crystal	space group	case	theory	remark	result
Pt5Ge	C2/m	-	DFT-PBEsol	-	θD^el 236.6 K
ordered Ta₀.₅Nb₀.₅WSe₄	P3m1	Mo incorporated on the W sublattice (site 2 of 2), 1 of 8 replaced	DFT (LDA)	doubtful: it includes the strain energy of another functional's geometry	energy of substitution -0.36 eV
ordered Cd₀.₇₅Zn₀.₂₅S₀.₅Te₀.₅	P3m1	(112̄0) surface, thickness t = 10.7 Å	DFT-r2SCAN	-	ionisation energy 5.67 eV
SrCu₂Sn	R3̄m	-	PET-MAD-S 1.6 (machine-learned potential)	-	min. optical phonon freq. at Γ (imag. as negative) 47.84 cm-1